Crystal, System, Theory, Remark, Bader charge of the reacting O atom at the transition state [e], Bader charge of the reacting H atom at the transition state [e], Bader charge of the reacting Al atom at the transition state [e], Bader charge of the reacting C atom at the transition state [e]
α-cristobalite SiO2(101) with 4.9 single silanols per nm², "reaction O-H* + O-AlMe(OiPr)* → (O)2Al(OiPr)* + CH4 (later ligand exchange; following O-H* + AlMe2(OiPr) → O-AlMe(OiPr)* + CH4; the grafted Al is bonded to one O and one OH of the surface), 1.63 nm² cell", r²SCAN+rVV10, charges from the smooth valence density, -1.54, 0.53, 2.45, -0.67